Simulation summary

| crystal | symmetry | system | functional | remark | result |
|---|---|---|---|---|---|
| alpha-quartz SiO2 | P3221 | B on Si's site next to interstitial Cu, net spin 1 μB at charge -1 and 0 μB at charge -2, in a metastable form at charge -2 | r2SCAN meta-GGA | one charge is never the lowest (negative U); such barriers missed their lab check, and real ones can be far lower | classical barrier for electron capture at charge state -1 (configuration-coordinate diagram) 0.03 eV; Marcus barrier for electron capture in charge state -1 0.03 eV |
| single Mo adatom at an Ni-substituted close-packed step of Mo(110), with every second edge atom replaced by Ni | - | - | transition-state theory on r²SCAN+rVV10 with PBEsol's prefactor | this method missed its lab check on barriers; the adatom is metastable, as it's lower once it enters or rearranges the surface; the slab's magnetism may be an artefact; the added element's arrangement is assumed; the prefactor is assumed, and may be tenfold off | hopping rate per path for step descent at 25 °C 0.0053 s⁻¹; hopping rate per path for step descent at 100 °C 4.6 s⁻¹; hopping rate per path for step descent at 250 °C 10000 s⁻¹; hopping rate per path for step descent at 400 °C 720000 s⁻¹ |
| Ru2Si (ruthenium silicide) | Pnma | single additional Ru atom, occupying a Si site after displacing its Si atom | RPBE + defect scattering theory | not checked against measurements; less reliable, as a host atom has left its site; may depend on the cell's size | direction-averaged residual resistivity per atomic percent in the dilute limit 112 μΩ cm per at.% |
| non-crystalline LaAlO3 | - | one Ar atom | rev-vdW-DF2 on r²SCAN+rVV10 geometries | not checked against measurements; a learned potential made the glass; in some cells one of the path's saddles is unconfirmed, so the barrier may be too low, or counted from a lower form of the glass, or a structure isn't fully relaxed | median diffusion barrier over 5 cells (highest point on the lowest-barrier path through the glass, relative to the lowest-energy site) 2.54 eV |